Calculated properties

* Cd$_3$In$_4$Se$_9$(42$\bar{3}$) surface [No. 5]: r2SCAN+rVV10 E$_{surf}$ 0.58 J/m^2
* MnGa3 [P42/mnm]: DFT-r2SCAN maximum local magnetic moment 2.08 μB, μ$_{0M}$ 0.00 T, magnitude of the spin polarisation of the Fermi-level density of states 0.00 %, energy of the lowest non-ferromagnetic order relative to the ferromagnetic state -39 meV per magnetic atom